We ran B2GP-PLYP-D3(BJ)//ωB97X-D3(BJ) on the electron-induced breakup of a free CH2FCN molecule into structurally rearranged CH2FC⁺, a neutral nitrogen atom and 2 outgoing electrons (parent molecule: fluoroacetonitrile) (remark: this method's mean absolute error is over its lab check's limit) and found that its 0 K thermochemical threshold energy is 15.49 eV. We ran DFT (r2SCAN) on m-phase ZrO2 (P21/c) containing gadolinium at 12.5% and niobium at 12.5% of all cations (fully relaxed, single Zr24Gd4Nb4O64 SQS) and found that its tr(ε^S)/3 (static, relative) is 22.1, its lowest eigenvalue of the clamped static dielectric tensor is 17.5, its intermediate principal static κ at fixed strain is 23.2 and its ε_max^S (static, largest principal value) is 25.5.